Simulation summary

With HISS, we obtain for an As vacancy with added N near the Al₂O₃/As-terminated GaAs(001) interface (interface 1 (Al₂O₃ on the upper As-terminated GaAs(001) face), 0.7 Å into the GaAs) (remark: one site in one model; shallow levels aren't counted) an energetically favoured charge state with EF at the top of the GaAs valence band of 1 e and a stable charge state for the Fermi level at the GaAs conduction band minimum of 0.00 e.